Calculated properties

Ce3Be3Al2O12 (space group Ia-3d)
functional: r2SCAN
shear modulus: 109 GPa
Young's modulus: 276 GPa

CaSiTeO6 (space group P-31c)
functional: r2SCAN
magnetic moment: 0.00 μB/atom

LaLuB2O6 (space group P-1)
functional: r2SCAN
bulk modulus: 100 GPa

Ca2PbZr3O9 (space group Pnma)
functional: r2SCAN
density: 5.86 g/cm³
energy above competing phases: 21 meV/atom
cohesive energy: 6.60 eV/atom

MoKO3 (space group Pm-3m)
functional: r2SCAN
volume: 12.0 Å³/atom

wurtzite GaAs (space group P63mc), (10-10) surface
functional: r2SCAN
surface energy: 0.61 J/m2
measured: GaAs (F-43m): surface energy = 0.73 J/m² (single crystal, (110) face, indentation bend fracture)

MgYCaSi2 (space group Pnma)
functional: r2SCAN
formation energy: -0.60 eV/atom

Zr3Y4O12 (space group P-1)
functional: r2SCAN
electronic permittivity by r2SCAN: 4.21

FeMnYO5 (space group Pbam)
functional: r2SCAN+U
bulk modulus: 183 GPa

BiAl2InSb2 (space group I-4m2)
functional: HSE06
computed least direct gap: 0.92 eV

MgSe (space group P63/mmc)
functional: HSE06 with spin-orbit coupling where it matters, over all directions
electron effective mass: 0.42 m_e

Mg2Rh2B (space group Cmce)
functional: r2SCAN
phonon-limited resistivity at 300 K along the best direction in r2SCAN: 4.40 μΩ cm
ratio of the highest to the lowest resistivity by direction in r2SCAN: 2.38
phonon-limited resistivity at 77 K by Ziman's formula in r2SCAN: 1.01 μΩ cm
rise of the phonon-limited resistivity with temperature at 300 K: 0.394 % per K
Drude lifetime of the electrons at 300 K in r2SCAN: 33.0 fs
plasma energy in r2SCAN: 4.56 eV

IrOs3LaSb12 (space group R-3), (3-2-12) face
functional: r2SCAN
surface energy: 1.26 J/m2

Al3IrNb2 (space group P63/mmc), gap: HSE06
functional: PBEsol, with independent particles
thickness for an optical density of 3 at 193 nm: 51 nm
film's refractive index n at 193 nm: 1.90
film's extinction coefficient k at 193 nm: 2.07

HfSe3 (space group P21/m)
functional: rev-vdW-DF2
density: 7.36 g/cm³
energy above competing phases: -23 meV/atom
states at Fermi level: 0.09 per eV per atom

In2TlI3 (space group P-3m1)
functional: r2SCAN+rVV10
formation energy: -0.55 eV/atom

CuBe2BS4 (space group I-42m), carriers: electrons
functional: PBEsol, with HSE06's band energies
electron mobility from full matrix elements, along the best axis: 680 cm²/(V s)
electron mobility in the basal plane, where the crystal is tetragonal, trigonal or hexagonal: 680 cm²/(V s)
electron mobility along c, where the crystal is tetragonal, trigonal or hexagonal: 290 cm²/(V s)
weighted electron mobility, the mobility times the density-of-states mass to the power 3/2: 180 cm²/(V s)
momentum relaxation time of electrons: 140 fs
size of the Seebeck coefficient with 10¹⁸ electrons per cm³, by that model: 350 μV/K

HfGeBr6 (space group R3)
functional: HSE06
computed least direct gap: 3.74 eV

Ca3N2 (space group C2/m), temperature: 300
functional: r2SCAN
lattice thermal conductivity along c at 300 K by the Boltzmann equation in r2SCAN: 2.37 W/(m K)

CoFeGd (space group Imma)
functional: r2SCAN
magnetic moment: 1.35 μB/atom

CrAlBeSe4 (space group Imma)
functional: PBEsol
shear modulus: 46 GPa
Young's modulus: 116 GPa

LaTiRuO6 (space group P6322), temperature: 300
functional: r2SCAN+U
share of the heat-carrying phonons' scattering that is by four-phonon collisions at 300 K by the Boltzmann equation in r2SCAN+U: 5.3 %
free path beyond which half of the heat is carried at 300 K by the Boltzmann equation in r2SCAN+U: 31.3 nm

GeSbTe (space group P3m1), temperature: 300, bands: hse06, carriers: electrons, doping: 19
functional: strained cells' levels (r2SCAN, without spin-orbit coupling)
electrons' deformation potential: 3.6 eV

Co4TaHf (space group F-43m)
functional: r2SCAN
shear modulus: 87 GPa
Young's modulus: 228 GPa

Mo6CaS8 (space group P-1)
functional: r2SCAN
magnetic moment: 0.00 μB/atom

TaTiYO6 (space group P312)
functional: r2SCANh, of the electrons alone, at long wavelengths
birefringence: 0.251
refractive index: 2.094

MoNb3O8 (space group Cm)
functional: r2SCAN+U
largest atomic moment: 1.60 μB
magnetisation: 0.00 T
lead of parallel spins over the best other order: -41 meV per magnetic atom

Ga6NiSr (space group P4/mmm)
functional: r2SCAN
computed band gap: 0.00 eV

MnTeO4 (space group P2/c)
functional: HSE06
volume: 11.8 Å³/atom

Os2TlO2Br4 (space group Cmmm)
functional: r2SCAN+rVV10
density: 7.46 g/cm³
energy above competing phases: 211 meV/atom
cohesive energy: 3.96 eV/atom
states at Fermi level: 0.34 per eV per atom

VO (space group Pmmn), (121) face
functional: r2SCAN+U
surface energy: 1.98 J/m2

SeS (space group P3221)
functional: r2SCAN+D4
computed band gap: 1.72 eV